rev-vdW-DF2 gives the CH$_{3}$O* → CH$_{3}$* + O* step on the (001) face of Al/Cu-terminated η2-CuAl, indexed with b < c < a (remark: this method missed its lab check) an activation energy from the adsorbed reactant of 1.61 eV.

rev-vdW-DF2 gives decomposition of adsorbed RuO(OH) to adsorbed RuO and adsorbed OH on Al/Ru-terminated RuAl(110) (remark: this method missed its lab check) an activation energy from the adsorbed reactant of 0.60 eV.